DFT results

VO(AsO4) [P4/n]
functional: DFT (r2SCAN)
net magnetic moment: 0.00 μB/atom

Mg2CdZn3 [P63/mmc]
functional: DFT (r2SCAN)
net magnetic moment: 0.00 μB/atom

CdGeO3 ilmenite [R-3]
functional: hybrid DFT (HSE06)
calculated band gap: 3.36 eV

Co3Sn2Si [P6/mmm]
functional: DFT (r2SCAN)
largest atomic moment: 0.81 μB
magnetisation: 0.00 T
size of the spin polarisation at Fermi level: 0.0 %
lead of parallel spins over the best other order: -9 meV per magnetic atom